Calculated properties

We ran HSE06 on r2SCAN geometries on an O atom (bonded to 1 Ga and 2 Zn; 3.81 Å from the defect) at interstitial H (charge +1; as a hydroxyl; nearest metals Ga at 2.5 Å, In at 2.7 Å, In at 2.7 Å, In at 2.8 Å and Zn at 3.1 Å) in low-density non-crystalline InGaZnO4 (mass density 5.53 g/cm³) (remark: such values missed their lab check; a learned potential made the glass) and found that its ¹⁷O quadrupolar coupling constant C_Q is 5.67 MHz.